| Crystal | Symmetry | Functional | Result |
|---|---|---|---|
| ScHfAl2 | P4/mmm | r²SCAN | interband imaginary permittivity ε″ at 3 eV 12; interband imaginary permittivity ε″ at 5 eV 8.4 |
| Ba2InSi | Amm2, orthorhombic | r²SCAN | elastic constant C11 62.8 GPa; elastic constant C12 16.8 GPa; elastic constant C13 9.7 GPa; elastic constant C22 54.9 GPa; elastic constant C23 17.6 GPa; elastic constant C33 35.0 GPa |